First-principles data

Task: estimate the r²SCAN+rVV10 result for the reaction MoF6 → MoF5* + F* at a full inhibitor layer of ethanol (bound by EtOH + OH* → C2H5O* + H2O; 5.4 per nm²) on amorphous Al2O3 with 7.2 OH per nm² (1.11 nm² cell) (remark: one patch of a glass that a learned potential made; the slab has a lower form).
Answer: interatomic distance between the reacting molybdenum and oxygen atoms at the transition state 2.12 Å, interatomic distance between the reacting fluorine and aluminum atoms at the transition state 1.79 Å, interatomic distance between the reacting molybdenum and fluorine atoms at the transition state 2.34 Å and interatomic distance between the reacting oxygen and aluminum atoms at the transition state 1.88 Å

Task: estimate the r²SCAN+rVV10 result for the reaction Mo(CO)6 → Mo(CO)5* + CO at a full inhibitor layer of acetic acid (bound by AcOH + OH* → C2H3O2* + H2O; 3.4 per nm²), less one molecule per cell, on amorphous SiO2 with 4.1 OH/nm² (simulation cell cross-section 1.45 nm²) (remark: one patch of a glass that a learned potential made; the slab has a lower form).
Answer: interatomic distance between the reacting molybdenum and oxygen atoms at the transition state 2.91 Å and interatomic distance between the reacting molybdenum and carbon atoms at the transition state 3.18 Å

Task: estimate the r²SCAN+rVV10 result for the reaction [CH3O3S]* + Mo(CO)6 → [CH3O3S]Mo(CO)5* + CO at a full inhibitor layer of methanesulfonic acid (bound by MeSO3H + NH2* → CH3SO3* + NH3; 3.4 per nm²) on a-Si3N4 surface bearing 4.3 NH2 groups and 4.3 NH groups per nm² (simulation cell cross-section 1.16 nm²) (remark: one patch of a glass that a learned potential made; the slab has a lower form).
Answer: interatomic distance between the reacting molybdenum and oxygen atoms at the transition state 2.75 Å and interatomic distance between the reacting molybdenum and carbon atoms at the transition state 2.99 Å